electron-doped CN/Ge2/H (n_s = 1.5×10¹³ cm⁻²)
functional: Quantum ESPRESSO (PBE, charged gate)
Stark shift of the band gap: 14 meV

La2 S2 Te1 (P-3m1, trigonal)
functional: a learned potential, on slabs that it relaxed and DFT didn't
Wulff-averaged surface energy from slabs optimized by a machine learning interatomic potential without DFT relaxation: 0.60 J/m^2
area fraction of the dominant facet family in the Wulff shape (MLIP-relaxed slabs, no DFT relaxation): 77 %
Wulff shape flatness (MLIP-relaxed slabs, no DFT relaxation): 1.04
elongation of the Wulff polyhedron based on surface slabs relaxed by a machine-learned force field instead of DFT: 1
sphericity of the equilibrium crystal shape from slabs relaxed with a machine-learning potential rather than DFT: 0.86

Ba1 Sb1 Sc3 (I4/mmm, tetragonal)
functional: r2SCAN+rVV10
ρ: 4.40 g cm⁻³
energy above the convex hull of competing phases: 71 meV atom⁻¹
E_coh per atom: 4.09 eV per atom
total DOS at the Fermi energy: 0.80 per eV per atom

Cl6 Li2 Ti1 (P-31m, trigonal)
functional: evGW0
calculated E_gap: 5.2 eV

Al4 Zr5 (P63/mcm, hexagonal)
functional: r2SCAN meta-GGA
V/N: 20 Å3/atom

Ga2 Li1 Ru1 (Fm-3m, cubic)
functional: r2SCAN meta-GGA
ρ: 7.61 g cm⁻³
energy above the convex hull of competing phases: 50 meV atom⁻¹
E_coh per atom: 3.74 eV per atom
total DOS at the Fermi energy: 0.39 per eV per atom

cubic Cs2NaSbCl6
functional: r2SCAN+rVV10
V/N: 30 Å3/atom

AlN: AlN with 1 C and 3 O added, and 1 Al and 2 N removed, in charge state −1, structure 5c9ffa
functional: r2SCAN meta-GGA
E − E_start: -7.51 eV